Computed values

| Crystal | Space group | Theory | Remark | Highest zone-center phonon frequency [cm-1] |
|---|---|---|---|---|
| MnCrFe2 | Fm-3m, cubic | MACE-MPA-0 (machine-learned potential) | without LO-TO splitting | 214 |
| B6AlPSb6 | Imm2, orthorhombic | SevenNet-0 (machine-learned potential) | without LO-TO splitting | 560 |